First-principles data

Crystal  Space group  System  Functional  Remark  Result
h-BN  P6_3/mmc  magnesium–magnesium defect pair (Mg_{B}–Mg_{B}), at the measured lattice, charge -1, spin 1/2, about C1 symmetry, nucleus: N with 3 B at 1.42 to 1.47 Å, 2.45 Å from the atom with the most spin  PBEsol on HSE06 geometries  this charge is never the stable one  a_iso(¹⁴N) 7.37 MHz; ¹⁴N anisotropic hyperfine constant b (A∥ = a + 2b) 2.11 MHz; CQ(¹⁴N) 0.39 MHz; ∫(ρ↑ − ρ↓) dV over the atom's Voronoi cell 0.031 electrons
wurtzite GaN  P6_3mc  beryllium–iron defect pair (Be_{i}–Fe_{Ga}), charge +2, spin 5/2, about Cs symmetry, nucleus: N with 1 Fe at 1.95 Å and 3 Ga at 1.95 to 1.96 Å, 1.95 Å from the atom with the most spin, mean of 2 alike  DD-PBE0 on HSE06 geometries  -  a_iso(¹⁴N) 4.73 MHz; ¹⁴N anisotropic hyperfine constant b (A∥ = a + 2b) 1.06 MHz; CQ(¹⁴N) -0.56 MHz; ∫(ρ↑ − ρ↓) dV over the atom's Voronoi cell 0.192 electrons
wurtzite AlN  -  zinc–lithium defect pair (Zn_{Al}–Li_{Al}), charge -1, spin 1, about Cs symmetry, nucleus: N with 3 Al at 1.83 to 1.85 Å and 1 Li at 1.93 Å, 3.41 Å from the atom with the most spin, mean of 2 alike  r2SCAN on HSE06 geometries  in a test radical the isotropic part was over 25% off the all-electron value  a_iso(¹⁴N) 3.04 MHz; ¹⁴N anisotropic hyperfine constant b (A∥ = a + 2b) 1.45 MHz